Calculated properties

compound, space group, system, theory, remark, result
the reaction Si2Cl6* → SiCl2SiCl3* + Cl* on Ni/Si-terminated NiSi(111) precovered with 5.2 Cl per nm², -, 1.16 nm² cell, harmonic transition-state theory on RPBE//rev-vdW-DF2, "the barrier may be too high, as the path starts above the reactants' lowest state; the layer rearranges into a higher form than its reference, and a lower one may exist; the search may have missed a lower arrangement of the layer; may be too fast, as any rise to the separated fragments isn't counted", "log10(s_r) at 300 °C, with s_r the reactive sticking coefficient without blocking by the layer -30.8"
Σ7 (321)[-111] symmetric tilt grain boundary in fcc Cu, -, "tensile loading along the GB normal, 0 K, lateral cell constrained, 50 sites, minimum in-plane width 4.4 Å, GBs 12 Å apart", RPBE, not checked against measurements, relative change in ideal tensile strength versus bulk loaded along the same direction in the primitive cell -28.0 %
gaseous Ru(EtCp)Me, -, name: (ethylcyclopentadienyl)(methyl)ruthenium, G0W0@ωB97X-D3(BJ)//ωB97X-D3(BJ), not checked against measurements, "binding energy of occupied level 1, counted from the highest, with levels of like energy grouped 7.1 eV; binding energy of occupied level 2, counted from the highest, with levels of like energy grouped 7.5 eV; binding energy of occupied level 3, counted from the highest, with levels of like energy grouped 8.7 eV; binding energy of occupied level 4, counted from the highest, with levels of like energy grouped 9.9 eV; binding energy of occupied level 5, counted from the highest, with levels of like energy grouped 10.1 eV; binding energy of occupied level 6, counted from the highest, with levels of like energy grouped 12.3 eV"
"tetragonal (P42/nmc) HfO2:Y,H with Y at a cation-site fraction of 6.25% and H at an anion-site fraction of 3.12%", -, "fully relaxed, single Hf30Y2O62H2 SQS", HSE06 on r2SCAN+rVV10 geometries, the same calculation in r2SCAN+rVV10 missed its lab check, energy relative to the polar o-phase (Pca2_1) 61.2 meV per formula unit
Al(CH3) adsorbed on the Al/Rh-terminated (110) surface of RhAl precovered with Al at 15.8 nm⁻², -, in-plane cell area 1.01 nm², rev-vdW-DF2, the surface itself rearranges, shortest Al_ads–Al_surf distance 2.60 Å; d_Al–C of the adsorbed species 1.97 Å; d_C–H of the adsorbed species 1.10 Å
combined attack of HF and H3O⁺ on a ScCl2(H2O)-NHSc(OH)2(H2O) cluster representing ScN with Sc–N bond rupture in aqueous medium, -, "3 additional explicit water molecules, 1 M preassociated etchant, incoming ligand binds to the metal first", ωB97M-V/C-PCM//B3LYP-D4, "this method missed its lab check; includes the metal's uptake of water; the metal may hold too few waters; forms with a further bridge, which can be much lower, were left out", "Gibbs free energy of the reactant complex relative to the separated reactants at 25 °C -199.0 kJ/mol; free energy of the Sc–F bond-forming transition state TS1 relative to the isolated reactants at 25 °C -176.2 kJ/mol; ΔG of the intermediate vs. separated reactants (bond intact, new ligand other than H2O on the metal, 25 °C) -240.7 kJ/mol; ΔG_PC relative to isolated reactants (T = 25 °C) -318.2 kJ/mol"
reaction Co(iPr-amd)2* → Co(CH3CH(CH3)NC(CH2)NCH(CH3)CH3)(iPr-amd)* + H* on Si-terminated CoSi2(111) precovered with 2.0 N(CH3)2 per nm², -, "1.49 nm² cell, iPr-amd: N,N'-diisopropylacetamidinate", rev-vdW-DF2, this method missed its lab check on clean surfaces' barriers; the clean surface was searched harder than the layer; it binds differently on the clean surface, "transition-state energy relative to that on the clean surface, both referenced to the gas phase 1.56 eV"
"InGaZnO4 (amorphous, surface OH: 6.9 nm⁻²)", -, "band of the antisymmetric C-H stretch of CH3 bonded to Ga (4 modes per cell) at the reacting site before the step O-GaMe2* + H2O → O-GaMe(OH)* + CH4 (earlier: GaMe3 binds at O-H and loses Me as CH4), in-plane cell area of 1.2 nm²", GGA-PBEsol, "not checked against measurements; one small patch, and a learned potential made the glass; noisy force constants; rough, from few k-points", "integrated IR absorption intensity per cell, summed over both in-plane polarisations 25 km/mol"
a 4-atom Mg cluster on bare AlN(10-10), -, "lowest form found, unreacted with the surface", r2SCAN+rVV10, this method missed its lab check; a much lower form may have been missed; the flat form isn't level, "cluster binding energy per atom vs. separated adatoms on the surface (positive = bound) 0.22 eV; detachment energy of one atom to an isolated adatom 0.70 eV; energy per atom relative to the bulk metal 0.06 eV; E_b = (E_slab + n E_atom − E_cluster/slab)/n 1.75 eV; E_2 + E_2 − E_N (adsorbed clusters, N the total number of atoms) 0.49 eV"
"free-standing Hf0.5Zr0.5O2 slab (parent phase: polar orthorhombic Pca21, orientation: (010), cation layers: 6)", -, "polar axis c, Hf and Zr in alternate planes, 2×1 cell, bare, doped with 1 La for Hf and 1 interstitial H per 53 Å² cell, dopants in the outermost cation layer", r2SCAN+rVV10, not checked against measurements, average ECN of La 4.8; average nearest-neighbor bond length of La 2.370 Å; mean Bader charge q_B of lanthanum 2.17 e; shortest lanthanum–hydrogen distance 3.28 Å; mean change of the bond vectors well away from the dopants 0.01 Å
ZrSi2 (zirconium disilicide), "Cmcm, No. 63", "interstitial Ar atom (Ar(i)), competing low-energy geometry, Ar_Si plus the kicked-out Si in an off-lattice position, Ar coordination: 2 Zr + 7 Si, d(Ar–nearest ideal Si site) = 0.66 Å", r²SCAN, -, Bader charge on Ar -0.23 e; Ar Bader volume 15.7 Å^3
TiSi (titanium monosilicide), "Pnma, No. 62", "interstitial Re diffusion, setting with b shortest and a longest", PBEsol on r2SCAN geometries, not checked against measurements, "migration energy along [010] 1.10 eV; E_m (3D) 1.58 eV; solution energy at the highest saddle point, relative to bulk Re 6.14 eV; ΔE (true interstitial − most stable form, on a host atom's site) 0.26 eV; migration barrier for purely interstitial diffusion, without occupying a host lattice site 0.84 eV"
"hydroxylated monoclinic ZrO2(001), with 7.5 bridging OH per nm²", -, "band of the O-H stretch of hydrogen-bonded OH bonded to two Zr (the lower in wavenumber of 2 such; one mode per cell) at the reacting site after the step O-H* + MoO2Cl2 → O-MoO2Cl* + HCl, 1.1 nm² cell", rev-vdW-DF2, such values missed their lab check in r2SCAN+rVV10; the product may have lower forms, harmonic vibrational frequency 3000 cm⁻¹
a 6-atom Ag cluster on Rh(111), -, "lowest form found, unreacted with the surface", RPBE, the same calculation in r2SCAN+rVV10 missed its lab check, "cluster binding energy per atom vs. separated adatoms on the surface (positive = bound) 0.14 eV; detachment energy of one atom to an isolated adatom 0.21 eV; energy per atom relative to the bulk metal -0.09 eV; E_b = (E_slab + n E_atom − E_cluster/slab)/n 2.11 eV; E_4 + E_2 − E_N (adsorbed clusters, N the total number of atoms) 0.31 eV; E_3 + E_3 − E_N (adsorbed clusters, N the total number of atoms) 0.28 eV"
the reaction Si3H8* → SiH3SiHSiH3* + H* on Si-terminated C54-TiSi2(111) precovered with 10.3 CH3 per nm², -, 1.36 nm² cell, harmonic transition-state theory on optB88-vdW//rev-vdW-DF2, "the same calculation in rev-vdW-DF2 missed its lab check on clean surfaces' barriers; the surface itself rearranges; it may split as it lands; the layer has a lower arrangement that the search missed; the layer rearranges into a lower form than its reference; may include a further rebuilding of the surface; the barrier may be too low, as DFT didn't follow the whole path", decadic logarithm of the forward rate coefficient in s⁻¹ at 200 °C -6.5; decadic logarithm of the forward rate coefficient in s⁻¹ at 300 °C -3.3; decadic logarithm of the forward rate coefficient in s⁻¹ at 400 °C -1.1
Ru(0001) without adsorbates, -, "one impact of a neutral 50 eV Ar atom, incidence ⊥ surface, two top-layer Ru atoms 1.49 and 1.54 Å off the incident axis, slab T = 0 K, depth from the top host atom (+ below, − above)", r2SCAN molecular dynamics, "one trajectory, not a mean", slab KE at t = 0.8 fs 0.00 eV; slab KE at t = 5 fs 0.00 eV; slab KE at t = 9.2 fs 0.00 eV; slab KE at t = 13.4 fs 0.01 eV; slab KE at t = 17.8 fs 0.08 eV; slab KE at t = 22.7 fs 1.37 eV
bixbyite indium oxide, "Ia-3, No. 206", "In-site Ca (Ca(In)), In site, CN = 6 (O), d_avg = 2.18 Å, M = 1 μB (q = 0), 0 μB (q = -1)", DD-r2SCAN, "the same atoms are lower as another defect; the host also self-traps holes; from an extrapolated curve; such barriers missed their lab check, and real ones can be far lower", "ΔE_b for hole capture, q = -1 (classical, from potential energy curves along the configuration coordinate) 0.01 eV; Marcus-theory energy barrier to hole capture, initial charge -1 0.00 eV"
a-In–Ga–Zn–O with cation ratio In:Ga:Zn = 2:1:3, -, "In atom (bonded to 4 O; 3.95 Å from the defect) at an O vacancy (charge +2; the missing O was bonded to 3 In and 1 Ga; nearest metals In at 2.2 Å, In at 2.3 Å, In at 2.5 Å, Ga at 2.6 Å and Ga at 3.1 Å)", r²SCAN, "such values missed their lab check, which had only other elements; a learned potential made the glass", ¹¹⁵In NMR quadrupolar coupling parameter C_Q 273 MHz; quadrupolar asymmetry parameter η_Q 0.61
"hexafluoroacetylacetone (enol) adsorbed on GaN(0001), with NH2 on three in four of the top Ga atoms and NH3 on the rest", -, "molecular adsorption, coverage 0.95 nm⁻²", HSE06-D3//r2SCAN+rVV10, "not checked against measurements; the slab has an unscreened polarization field; at best metastable, as a reacted form is lower in r2SCAN+rVV10", "energy of adsorption, negative when adsorption is favorable -0.54 eV"
"aqueous conversion of [Hf(H2P2O7)(OH)2(H2O)4] (pentagonal bipyramidal, singlet, ligand bound by 1 phosphoryl O, protonated at phosphoryl O ×2) to [Hf(HP2O7)(OH)(H2O)3] (pentagonal bipyramidal, singlet, ligand bound by 3 phosphoryl O, protonated at phosphoryl O)", -, "balanced by liquid water; ligand, in any protonation state: pyrophosphate", ωB97M-V/SMD//B3LYP-D4 with 12 explicit outer waters and a learned potential's vibrations, not checked against measurements; unsure by about 10 kJ/mol, ΔG°(25 °C) 12.0 kJ/mol
rocksalt lead selenide, -, "interstitial Pd atom (Pd(i)), using elemental reference phases for the atomic chemical potentials", rev-vdW-DF2 with HSE06 band edges, a lower state may be missing; not checked against measurements, energy of defect formation with the Fermi level at the gap centre 0.80 eV; most stable charge state with the Fermi level at midgap 0.00 e
surface step CH3CH2OH* + Cl* → CH3CH2O* + HCl* on an Mo(110) slab carrying 8.0 preadsorbed Cl atoms per nm², -, in-plane cell area 1.12 nm², harmonic transition-state theory on RPBE//rev-vdW-DF2, "the layer rearranges into a higher form than its reference, and a lower one may exist; the barrier may be too high, as the path starts above the reactants' lowest state; may be too fast, as any rise to the separated fragments isn't counted", "log10 k_fwd (s⁻¹ per site, unit coverages) at 200 °C 0.5; log10 k_fwd (s⁻¹ per site, unit coverages) at 300 °C 2.7; log10 k_fwd (s⁻¹ per site, unit coverages) at 400 °C 4.3"
ZrC (zirconium carbide), "Fm-3m, No. 225", "Rh diffusing by the vacancy mechanism, replacing carbon, with a carbon-site vacancy as its partner", PBEsol on r2SCAN geometries, not checked against measurements; activation energies built on it missed their lab check, E_m (3D) 2.55 eV; energy of the highest solute–vacancy exchange transition state above the lowest-energy solute–vacancy pair 0.90 eV
"Si nitride Si-N scission by H2SO4 (Si(OH)3-NH2 cluster, aqueous phase)", -, "reactants plus 3 explicit H2O, preformed etchant complex conc. 1 M, associative mechanism", ωB97M-V/C-PCM//B3LYP-D4, this method missed its lab check, Gibbs free energy of the reactant complex relative to the separated reactants at 25 °C -37.2 kJ/mol